HSE run on ScInO3 (R3) finished: calculated maximum gap around the Fermi energy = 4.668 eV, calculated E_gap (HOMO-LUMO) = 4.668 eV
r²SCAN run on HfIrCuAl (F-43m), (110) surface, 8.8 Å film finished: surface energy per unit area = 1.81 J m⁻²
HSE run on cubic Laves phase TaCr2, tantalum-site cadmium, 1 in 8 finished: DOS within ~0.4 eV of EF = 0.491 states/eV per atom
r²SCAN run on Sr8Bi3SbO2 (Amm2) finished: ρ = 5.552 g/cm³, mean NN distance = 2.897 angstrom, cell parameter a = 7.082 angstrom, b = 7.082 angstrom, unit-cell parameter c = 17.67 angstrom, mean bond length at the Bi site for 9-fold coordination = 3.539 angstrom
HSE run on LaTiSb2 (P4/nmm), (101) face, 11.9 Å film finished: DOS within ~0.2 eV of EF = 0.664 states/eV per atom
r2SCAN-L run on SrSi6 (Cmcm), silicon-site aluminum (site 2 of 3), 1 in 36 (remark: doubtful: it includes the strain energy of another functional's geometry) finished: ΔE_sub = -0.43 eV
HSE run on InGaSb2 (Pmc21), (110) surface, 3.9 Å film (remark: doubtful: it includes the strain energy of another functional's geometry) finished: surface energy per unit area = 0.34 J m⁻²
BEEF-vdW run on V3Rh7, (100) film, about 13 Å thick ({110} on the underlying cubic axes), with Au for the outermost Rh finished: work function Φ = 4.49 eV
r²SCAN run on Hf2Ta3NbC6 (P-1) finished: DOS within ~0.4 eV of EF = 0.273 states/eV per atom
rVV10 run on Co2TeO3Cl2 (P21/m) (remark: doubtful: it relaxed to a cell whose proportions differ from the given one's by over 8%) finished: electron band mass = 6.92 m0
HSE run on CaPb2Te3, film with its surfaces parallel to the (010) planes, about 10 Å thick, with Zn for the outermost Ca finished: ionisation energy = 4.82 eV
HSE run on Y2RuNiGa4 (Amm2), yttrium-site lanthanum (next to 10 Ga and 3 Ni), 1 in 8 finished: DOS within ~0.4 eV of EF = 0.468 states/eV per atom
r²SCAN run on Y2PtSi (P21/m) finished: mean atomic volume = 22.5 A^3/atom
BEEF-vdW run on Sc2CF2 MXene finished: mean atomic volume = 13.5 A^3/atom
HSE06+D3(BJ) run on CuRuBr6 (C2/m), two-dimensional (2D) nanosheet, 2 layers finished: calculated VBM–CBM gap = 1.16 eV
LDA run on In3Ga3S2Se4 (P3m1), selenium-site arsenic (site 1 of 4), 1 in 12 finished: calculated maximum gap around the Fermi energy = 0.206 eV, calculated E_gap (HOMO-LUMO) = 0.000 eV
HSE run on antiperovskite Ba3SnO, tin-site phosphorus, 1 in 7 finished: calculated E_gap (HOMO-LUMO) = 0.000 eV
HISS+SOC run on AgPbAsS3 (P21/c), (001) face, 7.3 Å film (remark: doubtful: it includes the strain energy of another functional's geometry) finished: surface energy per unit area = 0.24 J m⁻²
GGA-PBEsol run on Ir2BiO6 (P-31m) (remark: not the ground state) finished: mean atomic volume = 12.7 A^3/atom
r²SCAN run on CdHg3Se2Te2 (R3m), neutral Hg vacancy (next to 4 Se), 32-atom cell finished: calculated E_gap (HOMO-LUMO) = 0.000 eV
HSE run on Ti2AlN MAX phase, titanium-site bismuth, 1 in 16 finished: ΔE_sub = 5.59 eV
PET-OMat-S (machine-learned potential) run on ZnGeSbP (I212121) finished: transverse elastic wave velocity in the polycrystal = 2.482 km s⁻¹, Debye temperature from elastic constants = 281.8 K
MVS run on SrMg2O3 (Immm), (010) face, 8.3 Å film finished: ionisation energy = 4.73 eV
r²SCAN run on FePtPdCu (I-4m2), Au substituting for Pt, 1 in 8 finished: cell parameter a = 3.946 angstrom, unit-cell parameter c = 7.010 angstrom, average of the 12 shortest interatomic distances from the doping site = 2.711 angstrom, relative variation of the volume per atom = 0.470 %
optB86b-vdW run on beta-Sr2SiO4 (P21/c), Ru substituting for Sr (17-fold site), 1 in 8 (remark: doubtful: it includes the strain energy of another functional's geometry) finished: ΔE_sub = 9.13 eV
GGA-PBEsol run on Pd5Au (Cmmm), (010) face, 11.7 Å film finished: DOS within ~0.2 eV of EF = 1.742 states/eV per atom
HSE run on Ir2NiO6 (P42/mnm), (001) face, 4.6 Å film (remark: doubtful: it includes the strain energy of another functional's geometry) finished: surface energy per unit area = 2.91 J m⁻²
HISS run on AlB2-type YB2, yttrium-site lead, 1 in 8 finished: DOS within ~0.4 eV of EF = 0.251 states/eV per atom
LDA run on CaCuZnAl (R3m), neutral Ca vacancy, 32-atom cell finished: DOS within ~0.4 eV of EF = 0.401 states/eV per atom
HSE12s run on CrCuAl (P4/nmm), (001) surface, 8.4 Å film finished: calculated VBM–CBM gap = 0.00 eV
DD-RSH-CAM run on α-Ga2O3, gallium-site gold, 1 in 16 finished: calculated maximum gap around the Fermi energy = 4.452 eV, calculated E_gap (HOMO-LUMO) = 4.452 eV, net μ_spin per cell = 2 Bohr magnetons, largest atomic spin magnetic moment = 1.030 Bohr magnetons [lab value: undoped Ga2O3 (α, corundum, R-3c): band gap 5.1 eV]
GAM run on Sr3Cu2O5 (Immm), (010) surface, 3.9 Å film (remark: doubtful: it includes the strain energy of another functional's geometry) finished: surface energy per unit area = 0.81 J m⁻²